[rev-vdW-DF2] CH2CO/Mo(111): d_min(C–Mo), adsorbate C to surface Mo = 2.16 Å, d_min(O–Mo), adsorbate O to surface Mo = 2.02 Å, C–H bond length in the adsorbate = 1.10 Å, C–C bond length in the adsorbate = 1.40 Å, C–O bond length in the adsorbate = 1.33 Å